DFT results

IrRuNiSi3 in Pm by MACE-MPA-0 (machine-learned potential) (remark: without LO-TO splitting) -> top zone-centre optical mode 339 cm⁻¹
In<sub>2</sub>La<sub>2</sub>Ge<sub>2</sub>O in I4/mmm by r2SCAN (remark: without LO-TO splitting) -> top zone-centre optical mode 271 cm⁻¹
CuLi<sub>7</sub> in Cmmm by PBEsol (remark: without LO-TO splitting) -> top zone-centre optical mode 357 cm⁻¹
ordered Hf<sub>0.5</sub>Ti<sub>0.5</sub>TaO<sub>4</sub> in P2/m by MACE-MPA-0 (machine-learned potential) (remark: without LO-TO splitting) -> top zone-centre optical mode 662 cm⁻¹
NiCuCoTi in F-43m by PBEsol (remark: without LO-TO splitting) -> top zone-centre optical mode 251 cm⁻¹
CrTaGe in P-62m by PET-OMat-S (machine-learned potential) (remark: without LO-TO splitting) -> top zone-centre optical mode 340 cm⁻¹
PSiF7 in P-1 by rVV10 (remark: without LO-TO splitting) -> top zone-centre optical mode 899 cm⁻¹
PbFe<sub>2</sub>Si in P4/mmm by r2SCAN (remark: doubtful; without LO-TO splitting) -> top zone-centre optical mode 305 cm⁻¹
Ti3Ru4Zn in R-3m by r2SCAN (remark: without LO-TO splitting) -> top zone-centre optical mode 289 cm⁻¹
BiPbIn<sub>3</sub> in P2<sub>1</sub>/m by PBEsol (remark: without LO-TO splitting) -> top zone-centre optical mode 99 cm⁻¹
AlCuCo<sub>2</sub> in P4/mmm by EAM (force field) (remark: without LO-TO splitting) -> top zone-centre optical mode 320 cm⁻¹
La<sub>2</sub>MgPbO<sub>5</sub> in Immm by MACE-MPA-0 (machine-learned potential) (remark: without LO-TO splitting) -> top zone-centre optical mode 672 cm⁻¹
MgSr<sub>4</sub>O<sub>5</sub> in I4/m by MACE-MPA-0 (machine-learned potential) (remark: without LO-TO splitting) -> top zone-centre optical mode 393 cm⁻¹
Sn<sub>3</sub>Ag<sub>3</sub>Cu<sub>4</sub> in P3m1 by MACE-MPA-0 (machine-learned potential) (remark: without LO-TO splitting) -> top zone-centre optical mode 201 cm⁻¹
MgSb2O6 in P-31m by SevenNet-l3i5 (machine-learned potential) (remark: without LO-TO splitting) -> top zone-centre optical mode 630 cm⁻¹
Cu<sub>5</sub>Hg in P4/mmm by PBEsol (remark: without LO-TO splitting) -> top zone-centre optical mode 237 cm⁻¹